1. SnGeO4 (Immm, orthorhombic): DFT (PBEsol) (remark: doubtful: it includes the strain energy of another functional's geometry) total-energy difference E − E(ordered Cmmm) -0.365 meV atom⁻¹
2. LiInOTe (Pmm2, orthorhombic), ε_biax = +1.6% in the (001) plane: PBEsol+D3 density of states within about 0.2 eV of the Fermi energy 0.225 states/eV per atom, average v_F 4.265 10⁵ m/s
3. HfZrN2 (P4/mmm, tetragonal), uniaxial [100] strain of -1%: r2SCAN meta-GGA lowest zone-center optical phonon frequency (negative if imaginary) 176.2 cm⁻¹
4. BaPd2Sb2 (P4/mmm, tetragonal), lattice parameters set to BaPd2As2 values: DFT (PBEsol) (remark: without LO-TO splitting) highest Γ-point phonon frequency 260 cm⁻¹
5. Li8VO6 (R-3): DFT (PBE) density 2.700 g/cm^3, average nearest-neighbor distance ⟨d_NN⟩ 1.927 angstrom, length of lattice vector a 5.368 angstrom, cell parameter along the c axis 14.97 angstrom, mean distance between the vanadium site and the 6 closest atoms 1.998 angstrom
6. CdMnSe2 (C2/m, monoclinic), ε_biax = -1% in the (010) plane: DFT (PBE) magnetic moment 0.00 μB/atom
7. InScAl2O6 (I-42m, tetragonal): WC calculated minimum vertical band gap 1.718 eV
8. rutile-type CrO2: DFT (PBEsol) density of states within about 0.2 eV of the Fermi energy 0.258 states/eV per atom, near-E_F spin polarization 100 %, max. atomic spin moment m_s 1.717 μB
9. W2Ag (Fmmm, orthorhombic), uniaxial [100] strain of +1.5%, laterally clamped: SCAN density of states within about 0.2 eV of the Fermi energy 0.684 states/eV per atom, average v_F 5.385 10⁵ m/s
10. TaNbN2 (P-6, hexagonal): PET-OMAD-S (machine-learned potential) average volume per atom 11.3 Å^3/atom
11. YNbO4 (Cmmm, orthorhombic): PET-OMat-S (machine-learned potential) polycrystalline shear modulus in the Voigt-Reuss-Hill approximation 70.14 GPa, VRH Young's modulus 184.3 GPa, Poisson's ratio from the Hill-averaged bulk and shear moduli 0.314, isotropic aggregate V_P 7.210 km s⁻¹, polycrystalline transverse sound velocity 3.753 km s⁻¹, elastic-constant Debye temperature T_D 523.0 K
12. K4AgAuSbP (Cm): DFT (PBEsol) calculated minimum vertical band gap 1.103 eV